Computed values

We ran r2SCAN on the (110) surface of Fe3Ge [Fm-3m] and found that its r²SCAN adsorption energy of O is -0.938 eV.